DFT (r2SCAN) run on FePd₁₂Bi₃ (P4/mmm, #123) finished: net magnetic moment μ = 0.26 μ_B/atom
DFT (r2SCAN) run on CaRuF₅ (P2₁/c, #14) finished: bulk elastic modulus = 54 GPa
DFT (r2SCAN) run on BaMgSi (Pnma, #62) finished: bandgap (r2SCAN, SOC not included) = 0.28 eV
DFT (r2SCAN) run on ScTi5N6 (C2/m) finished: elastic shear modulus = 195 GPa, Young's modulus = 476 GPa, Poisson's coefficient ν = 0.22, density = 5.23 g/cm3, bulk modulus (K) = 281 GPa, universal anisotropy = 0.06
DFT (r2SCAN) run on MgPt₄Zn₈ (I4/mmm, #139) finished: ħω_p (intraband, unscreened) = 6.75 eV, minimum unscreened plasma energy over polarizations = 5.31 eV, energy of the lowest-lying plasmon = 13.09 eV, −ε′/ε″ (633 nm) = 1.2, solar absorptivity of the opaque material = 28 %, visible transmittance T_vis at a film thickness of 10 nm = 45 %
DFT (r2SCAN) run on Y₂O₂(SeO₄) (I4₁/acd, #142) finished: ratio of bulk modulus to shear modulus = 2.15, speed of longitudinal sound waves = 6.30 km/s, transverse elastic wave velocity v_t = 3.37 km/s, mean sound speed = 3.77 km/s, Debye temp. = 482 K, theoretical minimum κ_L = 1.3 W m⁻¹ K⁻¹
DFT (r2SCAN) run on Sc₆ZnIn (P4/mmm, #123) finished: Im ε_inter at ħω = 3 eV = 8.6, Im ε_inter at ħω = 5 eV = 5.9
DFT (r2SCAN) run on Li₃CmAs₂ (P-3m1, #164) finished: DOS at the Fermi level = 0.011 per eV per atom
r2SCAN shifted to the HSE06 gap run on Gd₂O₂Se (P-3m1, #164) finished: refractive index at 589 nm (E ⊥ c) = 2.33, n_c(589 nm) = 2.37
r2SCAN+U+rVV10 run on Cs2TlCu2Cl6 (C2/m) finished: intensity reflection coefficient at 450 nm = 8 %, intensity reflection coefficient at 550 nm = 5 %, intensity reflection coefficient at 633 nm = 8 %, intensity reflection coefficient at 650 nm = 8 %
DFT (r2SCAN) run on MnNiPtZn (I-4m2, #119) finished: avg. Bader charge (Mn) = 0.87 e, avg. Bader charge (Ni) = -0.11 e, avg. Bader charge (Pt) = -1.14 e, avg. Bader charge (Zn) = 0.38 e
DFT (r2SCAN) run on Ag₃Au₈Zn₂ (Cmmm, #65) finished: CIE L* = 91, CIE a* = -4, CIE 1976 b* coordinate = 13, chroma (C*_ab) = 13
DFT (r2SCAN) run on Ca₃(BO₃)₂ (P-1, #2) finished: electron band mass = 0.70 m0
DFT (r2SCAN) run on PdCuZnIn (F-43m) finished: avg. Bader charge (Pd) = -0.71 e, avg. Bader charge (Cu) = -0.10 e, avg. Bader charge (Zn) = 0.32 e, avg. Bader charge (In) = 0.49 e
DFT (r2SCAN) run on Ag₂AuSnS₄ (I-42m, #121) finished: ħω_p (intraband, unscreened) = 2.42 eV, energy of the lowest-lying plasmon = 1.26 eV, optical transparency window width ΔE above the plasmon = 0.00 eV, solar absorptivity of the opaque material = 73 %, visible transmittance T_vis at a film thickness of 10 nm = 64 %, hyperbolic bandwidth = 0.00 eV
r2SCAN shifted to the HSE06 gap run on SrLaCuS₃ (Cmcm, #63) finished: calculated energy difference ΔE (absorption onset minus band gap) = 0.49 eV, direct absorption onset at α = 10 μm⁻¹ = 3.85 eV, optical absorption coefficient for vertical transitions at a wavelength of 589 nm = 0.00 per μm, theoretical maximum power conversion efficiency of a 0.5 μm thick solar cell from direct absorption = 5.7 %
DFT (r2SCAN) run on EuAuIn₄ (Cmcm, #63) finished: elastic shear modulus = 24.0 GPa, Young's modulus = 62.9 GPa, Poisson's coefficient ν = 0.31, density = 8.98 g/cm3, bulk modulus (K) = 55.9 GPa, universal anisotropy = 0.70
DFT (r2SCAN) run on LaRhTe (P63/mmc) finished: plasma energy = 2.18 eV, rms electron group velocity at E_F = 4.18 ×10⁵ m/s, ρ_0λ product = 46.2 ×10⁻¹⁶ Ω m², smallest intraband plasma frequency = 1.42 eV, ħω_p (max) = 2.47 eV, resistivity scaling figure of merit ρλ for the best axis = 37.1 ×10⁻¹⁶ Ω m²
r2SCAN shifted to the HSE06 gap run on Rb₈Ga₅H₁₅ (Fd-3, #203) finished: refractive index extrapolated to infinite wavelength = 1.84, optical permittivity ε_opt = 3.39, refractive index at a wavelength of 589 nm = 1.93, Abbe number = 13, direct absorption onset at α = 1 μm⁻¹ = 3.71 eV, calculated energy difference ΔE (absorption onset minus band gap) = 0.04 eV
DFT (r2SCAN) run on Sr₂CaAu₄Sn₃ (P-4m2, #115) finished: plasma energy = 3.96 eV, rms electron group velocity at E_F = 5.90 ×10⁵ m/s, ρ_0λ product = 19.5 ×10⁻¹⁶ Ω m², smallest intraband plasma frequency = 3.89 eV, ħω_p (max) = 4.08 eV, resistivity scaling figure of merit ρλ for the best axis = 19.2 ×10⁻¹⁶ Ω m²
r2SCAN+U run on YbCoO₃ (Pnma, #62) finished: Yb spin moment magnitude (with SOC) = 0.87 Bohr magnetons, net spin moment μ_S from a spin-orbit calculation = 0.92 μB per formula unit
DFT (r2SCAN) run on SrZnTi₂O₆ (C2/c, #15) finished: magnitude of the Zn quadrupole coupling constant = 15.0 MHz, maximum zinc nuclear quadrupole resonance (NQR) frequency = 4.34 MHz, Ti-site V_zz = -2.12 ×10²¹ V/m², Ti quadrupolar asymmetry parameter η_Q = 0.23, magnitude of the Ti quadrupole coupling constant = 12.7 MHz, maximum titanium nuclear quadrupole resonance (NQR) frequency = 2.70 MHz
DFT (r2SCAN) run on Ba₂HfTcO₆ (Fm-3m, #225) finished: oxygen 2p occupation number per atom = 5.1, centre of gravity of the occupied O 2p states with respect to the top of the valence band = -3.60 eV
r2SCAN shifted to the HSE06 gap run on SrAg₂GaF₈ (P2/m, #10) finished: calculated energy difference ΔE (absorption onset minus band gap) = 0.07 eV, direct absorption onset at α = 10 μm⁻¹ = 0.92 eV, optical absorption coefficient for vertical transitions at a wavelength of 589 nm = 1.1 per μm, theoretical maximum power conversion efficiency of a 0.5 μm thick solar cell from direct absorption = 16.8 %